DFT results

formula	case	functional	remark	estimated kinetic energy of outward center-of-mass motion of escaped SiF for a recoil of 8.762 eV [eV]	estimated kinetic energy of outward center-of-mass motion of escaped SiF for a recoil of 9.244 eV [eV]	estimated kinetic energy of outward center-of-mass motion of escaped SiF for a recoil of 9.956 eV [eV]
F-terminated Si(100)-(2×1) (one F per dimer atom)	recoil ejection of SiF from the surface, kick 25° from the outward normal at a random open azimuth to the group SiF as a whole, which has 3 Si-Si bonds to the surface and whose Si lies 1.51 Å below the highest atom, 1.18 nm² cell at 0 K	r2SCAN molecular dynamics	not checked against measurements	0.07	0.45	1.14